Simulation summary

vacant O site near the boundary between non-crystalline Al2O3 and non-crystalline InGaZn4O7, z = 2.1 Å into a-Al2O3 (z = 0 at interface 2), bonding neighbors: 3 Al
functional: TASK
remark: one site in one model; a metastable level in HSE06; not converged with the cell's size; the same calculation in HSE06 missed its lab check
transition level above valence band of amorphous InGaZn4O7 (+1/0): 1.57 eV